Calculated properties

According to r²SCAN, In8PCAs6 (Amm2) (long dopant–dopant distance) (remark: doubtful: the reference from which the result counts may be unsound) has a binding energy E_b of the defect pair (negative for attraction) of -0.010 eV.
At the GGA-PBEsol level, Al6GaZn5Hf4 (Cm) (short dopant–dopant distance) (remark: doubtful) shows a binding energy E_b of the defect pair (negative for attraction) of 0.037 eV.
According to r²SCAN, Ag3CdBi8S15 (P1) (close pair) has a binding energy E_b of the defect pair (negative for attraction) of 0.132 eV.
According to GFN1-xTB (tight binding), Nb5PdSe8 (Pm) (far pair) (remark: doubtful: it includes the strain energy of another functional's geometry) has a binding energy E_b of the defect pair (negative for attraction) of 0.141 eV.
According to optPBE-vdW, Ru9Sc18Mg25Ca2 (Pm) (long dopant–dopant distance) (remark: doubtful: it includes the strain energy of another functional's geometry) has a binding energy E_b of the defect pair (negative for attraction) of 0.182 eV.
At the PBE0 level, W3Mg6O14N (Cm) (intermediate defect pair) (remark: doubtful: it includes the strain energy of another functional's geometry) shows a binding energy E_b of the defect pair (negative for attraction) of -1.130 eV.
At the r²SCAN level, PbIn9Ag2 (Cm) (short dopant–dopant distance) (remark: doubtful: the k-mesh, or the interpolation on it, may be too coarse) shows a binding energy E_b of the defect pair (negative for attraction) of -0.051 eV.
At the GGA-PBEsol level, Al2Ga6P2SiSb5 (P1) (short dopant–dopant distance) (remark: doubtful: the reference from which the result counts may be unsound) shows a binding energy E_b of the defect pair (negative for attraction) of 0.175 eV.
According to GGA-PBEsol, Zn3Au2Cu16Pt3 (P1) (short dopant–dopant distance) (remark: doubtful: the reference from which the result counts may be unsound) has a binding energy E_b of the defect pair (negative for attraction) of 0.041 eV.
At the HISS level, InAl9Ga2P6Sb6 (P1) (intermediate defect pair) (remark: doubtful: it includes the strain energy of another functional's geometry) shows a binding energy E_b of the defect pair (negative for attraction) of 0.101 eV.
At the BEEF-vdW level, Cd2Al10Ag3Au9Sr6 (P1) (intermediate defect pair) (remark: doubtful: it includes the strain energy of another functional's geometry) shows a binding energy E_b of the defect pair (negative for attraction) of -0.015 eV.
According to CHGNet 0.3.0 (machine-learned potential), Co9Ir15Ru10Cu2 (P31m) (intermediate defect pair) has a binding energy E_b of the defect pair (negative for attraction) of 0.038 eV.
According to r2SCAN+SOC, In2Pd4LaSr9 (P1) (intermediate defect pair) (remark: doubtful: it includes the strain energy of another functional's geometry) has a binding energy E_b of the defect pair (negative for attraction) of 0.040 eV.
According to HSE, Cs3Y3Zn3BiSe8 (Cmcm) (far pair) (remark: doubtful: it includes the strain energy of another functional's geometry) has a binding energy E_b of the defect pair (negative for attraction) of -0.487 eV.
At the PET-OMAD-S (machine-learned potential) level, Mo2W9Si16 (P1) (short dopant–dopant distance) shows a binding energy E_b of the defect pair (negative for attraction) of -0.886 eV.
At the HSE level, Pd4Ba2SbS7 (P1) (long dopant–dopant distance) (remark: doubtful: it includes the strain energy of another functional's geometry) shows a binding energy E_b of the defect pair (negative for attraction) of -1.146 eV.
At the SevenNet-l3i5 (machine-learned potential) level, Ni11AsSi4 (P4/mmm) (intermediate defect pair) shows a binding energy E_b of the defect pair (negative for attraction) of 0.109 eV.
At the TM level, Bi3Sb3O3AsS5 (Cmm2) (intermediate defect pair) (remark: doubtful: it includes the strain energy of another functional's geometry) shows a binding energy E_b of the defect pair (negative for attraction) of 1.013 eV.
According to optB88-vdW, Pd6Y2PS7 (R3) (long dopant–dopant distance) (remark: doubtful: it includes the strain energy of another functional's geometry) has a binding energy E_b of the defect pair (negative for attraction) of 0.004 eV.
According to HSE, Ni2Zr6Si5Ge (P1) (long dopant–dopant distance) (remark: doubtful: it includes the strain energy of another functional's geometry) has a binding energy E_b of the defect pair (negative for attraction) of 0.002 eV.
At the r²SCAN level, Al16P10SiAs5 (P1) (intermediate defect pair) (remark: doubtful) shows a binding energy E_b of the defect pair (negative for attraction) of -0.148 eV.
At the rVV10 level, Pt4Zr2S6AsSe5 (Cm) (short dopant–dopant distance) (remark: doubtful: the result may have an error that comes from the set-up or the analysis) shows a binding energy E_b of the defect pair (negative for attraction) of -0.136 eV.
According to GGA-PBEsol, InAg8Te6 (P1) (close pair) (remark: doubtful: the cells may differ in a second way, such as a distortion that only some of them made, so their differences needn't come from the stated change) has a binding energy E_b of the defect pair (negative for attraction) of -0.140 eV.
At the optPBE-vdW level, Ga9In2Zn10Cu3La6 (P2) (short dopant–dopant distance) (remark: doubtful: it includes the strain energy of another functional's geometry) shows a binding energy E_b of the defect pair (negative for attraction) of 0.083 eV.